Computed values

DD-RSH-CAM with spin-orbit coupling predicts that Tl4Ti3S14 (space group #15) has a calculated band gap of 2.3 eV.
r2SCAN+rVV10 gives Sn2TeI2 (space group #62) a calculated band gap of 1.4 eV.
r2SCAN+rVV10 gives CsLiO (space group #14) a calculated band gap of 3.2 eV.
HSE06 gives Sc3Ga5O12 (space group #230) a calculated band gap of 5.5 eV.
HSE06+D3 predicts that cadmium hydroxychloride (space group #164) has a calculated band gap of 3.5 eV.
r2SCAN gives K2Pb2(SO4)3 (space group #199) a calculated band gap of 5.0 eV.
HSE06+D3 predicts that anti-CdCl2-type cesium oxide has a calculated band gap of 2.1 eV. Experiment gives it a band gap of 2.0 eV (approximate).
HSE06+D3 gives AgCuZnSiTe4 (space group I-4) a calculated band gap of 1.1 eV.
HSE06 gives Li2ZnO2 (space group #194) a calculated band gap of 3.4 eV.
HSE06 predicts that NaScTi2Se2S4 (space group C2/m) has a calculated band gap of 1.1 eV.
r2SCAN+rVV10 predicts that MgZn2TeSe2 (space group #36) has a calculated band gap of 2.4 eV.
HSE06 gives Mg32OTe31 (space group P-43m) a calculated band gap of 2.6 eV.
HSEsol predicts that BeIn15As15Se (space group R3m) has a calculated band gap of 0.6 eV.
r2SCAN predicts that ZrRuB (space group #51) has a calculated band gap of 0.0 eV.
HSE06 gives In2VO4(AsO4) (space group Pmma) a calculated band gap of 4.1 eV.
DD-RSH-CAM with spin-orbit coupling predicts that W3TeS5 (space group #189) has a calculated band gap of 1.1 eV.